Calculated properties

Formula  Symmetry  System  Theory  Remark  Result
Cr2F5 (dichromium pentafluoride)  C2/c  Cr-site Mn (Mn_{Cr}) (6-fold site), 1 in 8  DFT-r2SCAN  -  net spin magnetization integrated over the cell 29 μB; largest on-site spin moment 4.564 μB
ordered Hf0.75Zr0.25O2  Pmm2  neutral interstitial Li (Li_{i}), 24-atom cell  DFT-PBEsol  doubtful  net spin magnetization integrated over the cell 0.083 μB; largest on-site spin moment 0.047 μB
B20 CoSi  P213  Ga substituting for Si, 1 in 16  DFT-PBEsol  doubtful  net spin magnetization integrated over the cell 0.288 μB; largest on-site spin moment 0.022 μB
Ge3Si3N8  C2  In substituting for Si (site 1 of 2), 1 in 6  DFT (LDA)  -  net spin magnetization integrated over the cell 1 μB; largest on-site spin moment 0.152 μB
CdTe (cadmium(II) telluride)  -  Cd-site In (In_{Cd}), 1 in 16  RPBE+D3  doubtful  net spin magnetization integrated over the cell 0.482 μB; largest on-site spin moment 0.080 μB
NaBeSb  P63/mmc  Be-site B (B_{Be}), under -1.6% of biaxial strain in the (0001) plane, 1 in 8  AM05  doubtful: the moment doesn't fit the electron count, so bands are partly filled on this k-mesh  net spin magnetization integrated over the cell 0.778 μB; largest on-site spin moment 0.135 μB
ordered ScGa0.5Al0.5O3  R3  Ga-site Sn (Sn_{Ga}), 1 in 4  optB86b-vdW  -  net spin magnetization integrated over the cell 0.999 μB; largest on-site spin moment 0.331 μB
LiBiF6 (lithium hexafluorobismuthate)  R-3  Bi-site Hf (Hf_{Bi}), 1 in 4  DFT-PBEsol  -  net spin magnetization integrated over the cell 1 μB; largest on-site spin moment 0.144 μB
Li6Cl5Br  P2/m  Te substituting for Cl (site 2 of 3), 1 in 10  PW91  doubtful: the moment doesn't fit the electron count, so bands are partly filled on this k-mesh  net spin magnetization integrated over the cell 0.778 μB; largest on-site spin moment 0.259 μB
P2-type sodium cobalt oxide  -  Co-site Zn (Zn_{Co}), 1 in 8  AM05  doubtful  net spin magnetization integrated over the cell 1 μB
ordered MgSn0.5Si0.5O3  R3  Si-site B (B_{Si}), 1 in 4  DFT-PBE  -  net spin magnetization integrated over the cell 1 μB; largest on-site spin moment 0.206 μB
K3As  P63/mmc  Ca substituting for K (11-fold site), 5.56% Ca  DFT-PBEsol  doubtful: the moment doesn't fit the electron count, so bands are partly filled on this k-mesh  net spin magnetization integrated over the cell 0.505 μB; largest on-site spin moment 0.014 μB
ordered Mg0.25Zn0.75S  Pmm2  S-site P (P_{S}) (next to 2 Mg and 2 Zn), under +3% of biaxial strain in the (001) plane, 25% P  DFT-r2SCAN  doubtful  net spin magnetization integrated over the cell 0.209 μB; largest on-site spin moment 0.073 μB
ordered Al0.5In0.5GaS3  R3  Ga-site Ge (Ge_{Ga}) (site 1 of 2), 1 in 6  DFT-PBEsol  doubtful: the moment doesn't fit the electron count, so bands are partly filled on this k-mesh  net spin magnetization integrated over the cell 0.875 μB; largest on-site spin moment 0.164 μB
rutile manganous fluoride  P42/mnm  Mn-site Cr (Cr_{Mn}), 1 in 8  DFT-PBEsol  -  net spin magnetization integrated over the cell 1 μB; largest on-site spin moment 4.418 μB
ordered Cd0.5Mg0.5BrI  Pmm2  Br-site Te (Te_{Br}) (next to 2 Cd), 25% Te  r2SCAN+rVV10  -  net spin magnetization integrated over the cell 1 μB; largest on-site spin moment 0.472 μB
InGa3Se2S2  P3m1  Sb substituting for Se (site 1 of 2), 1 in 8  DFT-HSE06  doubtful  net spin magnetization integrated over the cell 0.500 μB; largest on-site spin moment 0.144 μB
BeSiP2  R3m  neutral Be monovacancy (V_{Be}), 52-atom cell  DFT-HSE06  doubtful  net spin magnetization integrated over the cell 2 μB
alpha-trisilicon tetranitride  -  N-site S (S_{N}) (site 4 of 4), 1 in 16  rev-vdW-DF2  doubtful: the moment doesn't fit the electron count, so bands are partly filled on this k-mesh  net spin magnetization integrated over the cell 0.766 μB; largest on-site spin moment 0.050 μB
CrTaO4  Cmmm  neutral Ta-on-Cr antisite, under -3% of biaxial strain in the (001) plane ({001} on the underlying tetragonal axes), 24-atom cell  DFT-PBEsol  doubtful: the moment doesn't fit the electron count, so bands are partly filled on this k-mesh  net spin magnetization integrated over the cell 10.45 μB; largest on-site spin moment 2.884 μB
ordered MgS0.75Te0.25  Pm  Te-site Sb (Sb_{Te}) (site 2 of 2), 1 in 4  DFT-PBEsol  doubtful  net spin magnetization integrated over the cell 0.333 μB; largest on-site spin moment 0.056 μB
ordered In0.5Ga0.5S  Pmn21  neutral In monovacancy (V_{In}), 32-atom cell  DFT (LDA)  doubtful: the moment doesn't fit the electron count, so bands are partly filled on this k-mesh  net spin magnetization integrated over the cell 0.606 μB; largest on-site spin moment 0.225 μB
MoSeTe  P-6m2  Te-site Bi (Bi_{Te}), 1 in 8  optB88-vdW  doubtful: the moment doesn't fit the electron count, so bands are partly filled on this k-mesh  net spin magnetization integrated over the cell 0.751 μB; largest on-site spin moment 0.095 μB
CaI2  Pnnm  neutral H interstitial, 24-atom cell  r2SCAN+rVV10  -  net spin magnetization integrated over the cell 1 μB; largest on-site spin moment 0.492 μB
LiFeTiO4  C2  neutral Ti antisite on the Fe site (Ti_{Fe}), 28-atom cell  DFT-PBE  -  net spin magnetization integrated over the cell 4.045 μB; largest on-site spin moment 3.692 μB
ordered Hg0.25Zn0.75S0.5Se0.5  Amm2  S-site Sb (Sb_{S}) (next to 4 Zn), 12.5% Sb  PBE+D3  doubtful: a missing or small moment may come from starting with too little spin, or none  net spin magnetization integrated over the cell 0.158 μB; largest on-site spin moment 0.023 μB
YCuOS  Pmm2  O-site N (N_{O}), under +1.6% of biaxial strain in the (001) plane (on the ordered crystal's own axes), 1 in 8  DFT-PBEsol  -  net spin magnetization integrated over the cell 0.932 μB; largest on-site spin moment 0.270 μB
SnTi2O6  C2  Ti-site Sb (Sb_{Ti}), 1 in 8  WC  -  net spin magnetization integrated over the cell 1 μB; largest on-site spin moment 0.205 μB
ordered ZnS0.5Se0.5  P3m1  Zn-site Al (Al_{Zn}) (next to 1 S and 3 Se), 1 in 18  DFT-HSE06  doubtful  net spin magnetization integrated over the cell 1 μB
cubic perovskite CsCdF3  Pm-3m  O substituting for F, 8.33% O  DFT-PBEsol  -  net spin magnetization integrated over the cell 1 μB; largest on-site spin moment 0.777 μB
Ga3Al9O16N2  P1  middle pair  DFT (LDA)  -  net spin magnetization integrated over the cell 2 μB; largest on-site spin moment 0.899 μB
Ba3ZrHf2O9  P4/mmm  neutral Ba monovacancy (V_{Ba}) (site 1 of 2), 30-atom cell  B3LYP  doubtful  net spin magnetization integrated over the cell 0.001 μB